DFT results

Compound & Symmetry & System & Functional & κ$_l$,avg (300 K) [W m-1 K-1] & Lattice thermal conductivity perpendicular to the c axis at room temperature [W m-1 K-1] & Lattice thermal conductivity κ$_L$ along c at room temperature [W m-1 K-1] & Mean κ$_{lat}$ of the monoisotopic crystal at room temperature [W m-1 K-1] \\
\hline
LaOCl (lanthanum oxychloride) & P4/nmm, #129 & pressurized to 4.5 GPa & PET-MAD-S 1.6 (machine-learned potential) & 9.147 & 11.67 & 4.107 & 9.276 \\